Computed values

Within HSE06, vaterite lutetium borate (C2/c) is found to have a total magnetic moment per atom of 0.00 Bohr magnetons per atom. Within r²SCAN, SrMnO3 (strontium manganite) (Pnma) is found to have a total magnetic moment per atom of 0.00 Bohr magnetons per atom. AgAlS2 (R-3m) was studied in r2SCAN+rVV10, where its total magnetic moment per atom equals 0.00 Bohr magnetons per atom. Within r²SCAN, Ag3Sn5P6 (R3m) is found to have a total magnetic moment per atom of 0.00 Bohr magnetons per atom. HfMoO4 (I4_1md) was studied in r²SCAN, where its total magnetic moment per atom equals 0.33 Bohr magnetons per atom. Within HSE06, tetragonal inverse spinel magnesium orthostannate is found to have a total magnetic moment per atom of 0.00 Bohr magnetons per atom. Within r²SCAN, Cs3Ta2As4O12Cl (P-1) is found to have a total magnetic moment per atom of 0.00 Bohr magnetons per atom. Within r²SCAN, Ca6Au2Si9 (Fmmm) is found to have a total magnetic moment per atom of 0.00 Bohr magnetons per atom. Within r²SCAN, Cs2AgVSe2S2 (Fdd2) is found to have a total magnetic moment per atom of 0.00 Bohr magnetons per atom. MgTa2O4 (Pnnm) was studied in r²SCAN, where its total magnetic moment per atom equals 0.00 Bohr magnetons per atom. Within r²SCAN, Dy6Ni16Si7 (Fm-3m) (remark: 4f moments left out) is found to have a total magnetic moment per atom of 0.00 Bohr magnetons per atom. Al2(CN2)3 (C2/m) was studied in r²SCAN, where its total magnetic moment per atom equals 0.00 Bohr magnetons per atom. Within r²SCAN, TaNi4Pb (P4/nmm) is found to have a total magnetic moment per atom of 0.00 Bohr magnetons per atom. Within r²SCAN, SrCaBiTaO6 (R3) is found to have a total magnetic moment per atom of 0.00 Bohr magnetons per atom. Within r²SCAN, CaN7 (R-3m) is found to have a total magnetic moment per atom of 0.00 Bohr magnetons per atom. CsNaLiAlO3 (Cc) was studied in r²SCAN, where its total magnetic moment per atom equals 0.00 Bohr magnetons per atom. Mg5Cu4Ge (P321) was studied in r²SCAN, where its total magnetic moment per atom equals 0.00 Bohr magnetons per atom. Sc5BiSb4 (I4/m) was studied in r2SCAN+rVV10, where its total magnetic moment per atom equals 0.00 Bohr magnetons per atom. Within r²SCAN, Mg4Zn3O7 (I4/mmm) is found to have a total magnetic moment per atom of 0.00 Bohr magnetons per atom. Within r²SCAN, Ta8Mo4AsS23 (Cm) is found to have a total magnetic moment per atom of 0.00 Bohr magnetons per atom. MgV2O5 (Cmcm) was studied in r2SCAN+U+rVV10, where its total magnetic moment per atom equals 0.00 Bohr magnetons per atom. CuS4O13 (C2/c) was studied in r2SCAN+U+rVV10 (remark: the magnetic order is undecided), where its total magnetic moment per atom equals 0.06 Bohr magnetons per atom. Mn2O3 (manganese(III) oxide) (C2/c) was studied in HSE06, where its total magnetic moment per atom equals 0.00 Bohr magnetons per atom. Within r2SCAN+D4, orthorhombic silicon disulfide is found to have a total magnetic moment per atom of 0.00 Bohr magnetons per atom.